First-principles data

crystal  space group  case  functional  calculated energy band gap [eV]
In<sub>7</sub>As<sub>6</sub>Sb  R3m, rhombohedral  -  HSE06 hybrid DFT  0.00
Ca<sub>4</sub>ClF<sub>7</sub>  Pm, monoclinic  -  HSE06 hybrid DFT  7.51
Mg<sub>2</sub>PtCu  P4/mmm, tetragonal  -  HSE06 hybrid DFT  0.00
ordered Al<sub>0.5</sub>Ga<sub>0.5</sub>  P-6m2, hexagonal  -  r2SCAN+SOC  0.00
La<sub>2</sub>Ag<sub>6</sub>AlGa<sub>3</sub>  P-6m2, hexagonal  at the lattice parameters of Sr<sub>2</sub>Ag<sub>6</sub>AlGa<sub>3</sub>  HSE06 hybrid DFT  0.00
Li<sub>2</sub>HfBr<sub>6</sub>  P-31m, trigonal  -  MGGAC  4.04
La2Ni3Ge  P-6m2  -0.5% biaxial strain in the (0001) plane  HSE06 hybrid DFT  0.00
Y<sub>2</sub>Ge<sub>2</sub>O<sub>7</sub>  C2/m, monoclinic  -1% equibiaxial strain in (001)  GW (G0W0 from r2SCAN)  6.55